Computed values

crystal & symmetry & functional & result \\
\hline
C13H20O7 & P21 & r2SCAN + spin-orbit coupling & valence-band spin splitting 0.00 meV; spin splitting ΔCB 0.00 meV \\
NbPd9In2 & P4/mmm & r2SCAN & reflectivity at 450 nm 59 %; reflectivity at 550 nm 67 %; reflectivity at 633 nm 68 %; reflectivity at 650 nm 67 % \\